DFT results

## interstitial O near the monoclinic ZrO$_2$(001)/amorphous SiO$_2$ interface, 4.1 Å from interface 1 in a-SiO$_2$, bonded to 2 Si for q = 0 and to 2 Si for q = -2
DFT (r2SCAN) results
remark: one site in one model; includes a wider rearrangement of the stack; the defect moves or rebonds away from this site; not converged with the cell's size; its depth differs with its charge; the same calculation in HSE06 missed its lab check
Fermi level above the monoclinic ZrO$_2$ VBM at which charge states 0 and -2 have equal formation energy: 1.95 eV